First-principles data

Formula	System	Theory	Result
gaseous SnH3Et	name: ethyltrihydridotin	ωB97X-D3(BJ)	charge on the Sn atom from Hirshfeld population analysis (HPA) 0.38 e; stockholder (Hirshfeld) charge on each H atom attached solely to the central Sn -0.09 e; Hirshfeld charge on the ethyl group -0.10 e
gaseous Sn(NMe2)3⁻	singlet, anion of: tris(dimethylamido)tin	ωB97X-D3(BJ)	charge on the Sn atom from Hirshfeld population analysis (HPA) 0.20 e; net charge on each dimethylamido ligand from Hirshfeld population analysis -0.41 e
gaseous Sn(OtBu)4⁻	doublet, anion of: tetrakis(tert-butoxo)tin	ωB97X-D3(BJ)	charge on the Sn atom from Hirshfeld population analysis (HPA) 0.56 e; least positive Hirshfeld charge on one tert-butoxo ligand -0.40 e; most positive Hirshfeld charge on one tert-butoxo ligand -0.38 e; Hirshfeld spin population on the Sn atom 0.49; lowest Hirshfeld spin population on one tert-butoxo ligand 0.05; highest Hirshfeld spin population on one tert-butoxo ligand 0.21
gaseous SnHBr⁻	doublet, anion of: bromohydridotin	ωB97X-D3(BJ)	charge on the Sn atom from Hirshfeld population analysis (HPA) -0.35 e; charge on the H atom from Hirshfeld population analysis (HPA) -0.19 e; charge on the Br atom from Hirshfeld population analysis (HPA) -0.46 e; Hirshfeld spin population on the Sn atom 0.92; Hirshfeld spin population on the H atom 0.03; Hirshfeld spin population on the Br atom 0.06